Computed values

[r2SCAN] B2LaRh3 (P6/mmm): bulk modulus = 210 GPa
[HSE06] tellurium dioxide (TeO2) (Pca21): calculated energy gap = 4.72 eV [observed: TeO2 (P41212): optical gap 3.5 eV]
[r2SCAN+rVV10] MnPdAs (F-43m): net spin moment = 1.39 μB/atom
[r2SCAN] Li16CaMg12 (I-43m): average volume per atom = 21.5 A^3/atom
[r2SCAN] Li4Fe5(PO4)6 (P-1): average volume per atom = 11.3 A^3/atom
[r2SCAN] Ca2La2Sn3 (I213): average volume per atom = 32.8 A^3/atom
[r2SCAN+U] double perovskite CoMnO6Sm2: formation enthalpy = -2.84 eV/atom
[r2SCAN] CaGaSiH (P-3m1): formation enthalpy = -0.46 eV/atom
[r2SCAN+U] BaGdMo2O6 (P21): net spin moment = 0.60 μB/atom
[r2SCAN+U] CoF4Mn (P2/m) (remark: the magnetic order is undecided): largest atomic magnetic moment = 4.25 μB, net magnetization = 0.32 T, ferromagnetic stabilization energy relative to the lowest competing magnetic order = -11 meV per magnetic atom
[r2SCAN] Cu4O5Pt (P2/m): mass per unit volume = 7.85 g/cm^3, energy relative to competing phases = 11 meV atom⁻¹, cohesive energy = 4.26 eV/atom
[HSE06] CaO4SrTi (Aem2): calculated minimum vertical gap between the valence and conduction bands = 3.60 eV
[r2SCAN] Hf2KLaO6 (R32): average volume per atom = 13.7 A^3/atom
[r2SCAN+rVV10] F4Gd3N2Rb (P-3m1): mass per unit volume = 6.91 g/cm^3, energy relative to competing phases = 150 meV atom⁻¹, cohesive energy = 5.68 eV/atom
[r2SCAN] CrO4Ti2 (Fd-3m): average volume per atom = 11.2 A^3/atom
[r2SCAN] AsCoNi (F-43m): largest atomic magnetic moment = 1.13 μB, net magnetization = 0.00 T, absolute spin polarisation at the Fermi level = 0.0 %, ferromagnetic stabilization energy relative to the lowest competing magnetic order = -70 meV per magnetic atom
[r2SCAN+rVV10] ordered Mg0.25Hg0.75Se (P-43m): net spin moment = 0.00 μB/atom
[r2SCAN+U] Co2VO4(AsO4) (Amm2): largest atomic magnetic moment = 2.98 μB, net magnetization = 0.00 T, ferromagnetic stabilization energy relative to the lowest competing magnetic order = -29 meV per magnetic atom
[r2SCAN] CoGaPd2 (I4/mmm): largest atomic magnetic moment = 2.05 μB, net magnetization = 0.45 T, absolute spin polarisation at the Fermi level = 13 %, ferromagnetic stabilization energy relative to the lowest competing magnetic order = 69 meV per magnetic atom
[r2SCAN] BiLaSb4 (P21/m): G = 21 GPa, Young's modulus = 54 GPa
[PBE] AlMoTi2 (F-43m): mass per unit volume = 5.67 g/cm^3, energy relative to competing phases = 178 meV atom⁻¹, cohesive energy = 5.21 eV/atom, DOS(EF) = 1.36 per eV per atom
[PBE] magnesium gallium selenide (MgGa2Se4) (I-4): average volume per atom = 26.4 A^3/atom
[PBE] Ta4Os2B3 (Pmma): net spin moment = 0.00 μB/atom
[r2SCAN linear response, Monte Carlo] FeN2Sm (P4/mmm): Néel temperature from linear-response theory = 546 K